Computed values

O interstitial near the amorphous La<sub>2</sub>O<sub>3</sub>/amorphous SiO<sub>2</sub> interface, 1.8 Å from interface 1 in a-La<sub>2</sub>O<sub>3</sub>, bonded to 4 La for q = +2 and to 4 La for q = -2 | r2SCAN meta-GGA (remark: one site in one model; the defect moves or rebonds away from this site; not converged with the cell's size; its depth differs with its charge; the same calculation in HSE06 missed its lab check) | effective correlation energy U (negative for negative-U behavior), charge state +1: -0.76 eV
low-k organosilicate glass (SiCOH) with a 1:3 CH3:Si ratio (Si<sub>30</sub>C<sub>10</sub>O<sub>55</sub>H<sub>30</sub> supercell), reaction Si-CH3 + HBr → Si-Br + CH4 of one molecule with one Si-CH3 bond, for one representative 1.83 Å Si–C bond, attacked Si coordinated by 3 O and 1 C, leaving C by 3 H and 1 Si, at 110°, 111° and 111° to the breaking bond | PBE0-D3(BJ) on r2SCAN+rVV10 geometries (remark: barely checked against measurements; the glass is a bond-switching model; probably about 0.2 eV too low, to judge by coupled cluster on molecules) | transition-state energy relative to the gas-phase molecule and pristine glass: 1.82 eV | barrier height from the molecule's lowest-energy configuration adjacent to the bond: 1.94 eV
gas-phase conversion of Hf(N(CH<sub>3</sub>)<sub>2</sub>)4 to Hf(N(CH<sub>3</sub>)<sub>2</sub>)3(SiHCl<sub>2</sub>) by SiH<sub>2</sub>Cl<sub>2</sub> with elimination of HN(CH<sub>3</sub>)<sub>2</sub> | transition-state theory with Eckart tunneling on ωB97M-V//ωB97X-D3(BJ) (remark: not checked against measurements; part of the path wasn't followed, so the barrier may be higher) | log₁₀ reaction probability per collision (100 °C, high-pressure limit): -15.6 | log₁₀ reaction probability per collision (200 °C, high-pressure limit): -13.6 | log₁₀ reaction probability per collision (300 °C, high-pressure limit): -12.2 | log₁₀ reaction probability per collision (400 °C, high-pressure limit): -11.3
amorphous In-Ga-Zn-O (In:Ga:Zn = 1:1:2), O atom (bonded to 2 Ga and 2 Zn at 1.91 to 2.05 Å), sample 7, generated by quenching, no defect introduced | r2SCAN with semicore states (remark: such values missed their lab check; a learned potential made the glass) | nuclear quadrupole coupling constant C_Q of ¹⁷O: -1.14 MHz
O vacancy near the interface of SiO<sub>2</sub> on the polar faces of 4H-SiC, 3.5 Å into the amorphous SiO2 from interface 1, the Si face, (0001), of 4H-SiC against SiO2, total charge 0, reaction: Si-Si + NH3 → Si-NH2 + H-Si | r2SCAN+rVV10 (remark: one path at one site in one model; the bonds that change differ from those named; more than one step, with one saddle converged; not checked against measurements) | E<sub>TS</sub> relative to neutral site + NH<sub>3</sub>(g): 2.86 eV
rutile SnO2 (space group P42/mnm), Ga on Sn's site next to interstitial H, charge 0, Cs symmetry, local vibrational mode: the highest of 4, mainly a stretch of O-H | r2SCAN meta-GGA | deuterium isotopic shift Δν in the harmonic approximation (D substituted for the defect H): -938.4 cm^-1 | harmonic H/D frequency ratio with the defect's H replaced by D: 1.374 | harmonic wavenumber shift Δν for ¹⁸O-for-¹⁶O substitution at one oxygen atom 0.98 Å from the defect's hydrogen: -11.3 cm^-1
ordered Ga<sub>0.875</sub>Al<sub>0.125</sub>As (space group F-43m, No. 216), Al-site Rh, ordered alloy | r2SCAN meta-GGA (remark: this charge state isn't settled) | Bader charge of the Rh atom in charge state 0: -0.12 e | Bader charge of the Rh atom in charge state -1: -0.14 e
ordered Hf<sub>0.5</sub>Zr<sub>0.5</sub>O<sub>2</sub> (space group Pc, No. 7), Hf-site W, polar orthorhombic phase, Hf and Zr in alternate (001) planes, charge -2, spin 1, about C1 symmetry, nucleus: Zr with 7 O at 2.06 to 2.33 Å and 1 W at 2.87 Å, 2.87 Å from the atom with the most spin | r2SCAN on HSE06 geometries (remark: this charge is never the stable one) | spin density integrated over the atom's Voronoi cell: -0.071 electrons
B on Si's site with added H near the SiO<sub>2</sub>/Si(001) interface, model 2, at a depth of 8.0 Å in the Si from interface 1 | HSE06 hybrid DFT (remark: one site in one model; the passivant doesn't stay bonded at the defect; its depth differs with its charge) | total spin moment in charge state -2: 0.00 μB
monoclinic Hf<sub>0.5</sub>Zr<sub>0.5</sub>O<sub>2</sub>, space group P21/c, doped with praseodymium (6.25% of cation sites) and containing 1.56% compensating oxygen vacancies, fully relaxed, single Hf<sub>15</sub>Zr<sub>15</sub>Pr<sub>2</sub>O<sub>63</sub> SQS | r2SCAN+rVV10 | Pr effective coordination number: 6.8 | average length of bonds to Pr: 2.351 Å | Hf effective coordination number: 6.6 | average length of bonds to Hf: 2.127 Å | Zr effective coordination number: 6.5 | average length of bonds to Zr: 2.137 Å
amorphous In-Ga-Zn-O (In:Ga:Zn = 1:3:2), O atom (bonded to 1 In and 2 Ga; 2.89 Å from the defect) at an O vacancy with one H 3.8 Å away (charge -1; as H on metal; the missing O was bonded to 3 Ga; the metals nearest to the vacant site are Ga at 1.4 Å, In at 2.1 Å, Zn at 2.4 Å, Ga at 3.3 Å and Ga at 3.4 Å) | r2SCAN meta-GGA (remark: not checked against measurements; a learned potential made the glass; metals trap two of the electrons, and in HSE06 such forms are almost never as stable as charge +1; without the cell's charged background, about 0.2 eV higher per unit of positive charge; with the core hole its sign may differ) | O 1s BE shift (initial state only) vs. mean O BE of the defect-free film: -0.05 eV | O 1s binding energy shift in the initial-state approximation, relative to the same atom without the defect: -0.29 eV
aqueous Ge–O bond hydrolysis in the SiGe oxide cluster model Ge(OH)<sub>3</sub>-OSiH<sub>3</sub>, without additional explicit water molecules, etchant 1 mol L⁻¹, direct path (no adduct) | ωB97M-V/SMD//B3LYP-D4 (remark: this method missed its lab check) | Gibbs free energy of the reactant complex relative to the separated reactants at 25 °C: 11.9 kJ mol⁻¹ | relative free energy of the transition state with respect to the separated reactants, one Ge-O bond forms, another Ge-O bond breaks and H transfers, 25 °C: 106.5 kJ mol⁻¹ | relative Gibbs energy of the post-reaction complex (25 °C, separated reactants as zero): 24.5 kJ mol⁻¹